Calculated properties

Calculations on amorphous Al40Ta36Si24 oxide with a learned potential yield a specific mass of 4.432 g/cm^3, an atomic density of 69.55 atoms/nm³ and a mean cation co-ordination number of 4.58.
Calculations on SiC0.282 glass (2.153 g/cm3) with r2SCAN+rVV10 (remark: a learned potential made the glass) yield a modulus of elasticity of 113 GPa, a mean bond length ⟨d⟩ of 2.194 Å, a ΔE_f of 0.354 eV per atom and a pressure of -5.1 GPa.
With r2SCAN with HSE06's shift, we obtain for amorphous Hf oxynitride with 46% N (remark: a learned potential made the glass) a calculated Tauc optical gap of 3.28 eV and a n at 633 nm of 2.427.
Calculations on Al16.8Ca15.9Si10.3O47.3N9.7 glass with r2SCAN with HSE06's shift (remark: a learned potential made the glass) yield a calculated Tauc optical gap of 5.16 eV and a n at 633 nm of 1.742.